Simulation summary

Q: What does PBEsol give for Mg3Nb2O8 (space group C2/m) (-4.5% uniaxial strain along [001])?
A: The total energy per atom referenced to zero strain is 10.50 meV per atom and the tension-positive uniaxial stress is -6.181 GPa.

Task: estimate the r²SCAN+D3(BJ)-ATM result for β-indium(II) selenide (space group P6_3/mmc, no. 194) (uniaxially strained by +2% along [1-100], zero transverse strain).
Answer: total energy per atom referenced to zero strain 2.511 meV per atom and tension-positive uniaxial stress 1.333 GPa

Q: What does PBEsol give for As1 In4 P2 Sb1 (space group P3m1, no. 156) (-3% (0001) biaxial strain)?
A: The total energy per atom referenced to zero strain is 19.10 meV per atom and the average in-plane stress (tensile positive) is -3.711 GPa.

Q: What does LDA give for wurtzite cadmium(II) selenide (space group P6_3mc, no. 186) (+2% (10-10) biaxial strain)?
A: The total energy per atom referenced to zero strain is 5.175 meV per atom and the average in-plane stress (tensile positive) is 1.508 GPa.

Task: estimate the vdW-DF-cx result for Al6 Ca1 Pd1 (space group P4/mmm, no. 123) (-2.4% (001) biaxial strain) (remark: doubtful).
Answer: total energy per atom referenced to zero strain 6.646 meV per atom

Task: estimate the PET-OMAD-S (machine-learned potential) result for A15 Cr3Ge (-3% (001) biaxial strain, out-of-plane dimension fixed).
Answer: total energy per atom referenced to zero strain 40.94 meV per atom and average in-plane stress (tensile positive) -20.40 GPa

Q: What does PET-OMat-S (machine-learned potential) give for wurtzite-derived Mg2SbN3 (under uniaxial strain of -1.6% in the [001] direction)?
A: The total energy per atom referenced to zero strain is 1.603 meV per atom and the tension-positive uniaxial stress is -2.261 GPa.

Q: What does r²SCAN+D3(BJ) give for Mg1 S2 Se2 Zn3 (space group R3m, no. 160) (under uniaxial strain of -1% in the [0001] direction)?
A: The total energy per atom referenced to zero strain is 0.722 meV per atom and the tension-positive uniaxial stress is -1.068 GPa.

Q: What does PET-OMAD-S (machine-learned potential) give for Al3 In1 N4 (space group Amm2, no. 38) (-1.5% (001) biaxial strain)?
A: The total energy per atom referenced to zero strain is 3.850 meV per atom and the average in-plane stress (tensile positive) is -3.561 GPa.

Task: estimate the PET-OMat-S (machine-learned potential) result for WMoIrCo (space group Pmmm) (+2.4% biaxial strain in the (001) plane).
Answer: total energy per atom referenced to zero strain 20.16 meV per atom and average in-plane stress (tensile positive) 9.379 GPa

Task: estimate the PBEsol result for Al2 B1 Ga1 P4 (space group R3m, no. 160) (+2.4% (0001) biaxial strain, out-of-plane dimension fixed).
Answer: total energy per atom referenced to zero strain 13.71 meV per atom and average in-plane stress (tensile positive) 4.808 GPa

Task: estimate the PET-MAD-S 1.6 (machine-learned potential) result for BaMgOPo (space group P63mc) (+2% biaxial strain in the (0001) plane).
Answer: total energy per atom referenced to zero strain 6.039 meV per atom and average in-plane stress (tensile positive) 1.687 GPa

Q: What does revTPSS give for Al4 As1 P3 (space group P-4m2, no. 115) (under uniaxial strain of -0.8% in the [100] direction)?
A: The total energy per atom referenced to zero strain is 0.525 meV per atom and the tension-positive uniaxial stress is -0.981 GPa.

Task: estimate the PBEsol result for Ga2InAsSb2 (space group Imm2) (+1.5% uniaxial strain along [001]).
Answer: total energy per atom referenced to zero strain 1.102 meV per atom and tension-positive uniaxial stress 0.837 GPa

Q: What does PET-OMat-S+D3(BJ) (machine-learned potential) give for Al1 Na1 Se2 (space group C2/c, no. 15) (-0.8% (001) biaxial strain) (remark: doubtful: it relaxed to a cell whose proportions differ from the given one's by over 8%)?
A: The total energy per atom referenced to zero strain is 0.458 meV per atom and the average in-plane stress (tensile positive) is -0.388 GPa.

Task: estimate the MACE-MPA-0 (machine-learned potential) result for TiAs (space group P-6m2) (-3% biaxial strain in the (0001) plane, other dimensions held).
Answer: total energy per atom referenced to zero strain 19.56 meV per atom and average in-plane stress (tensile positive) -6.920 GPa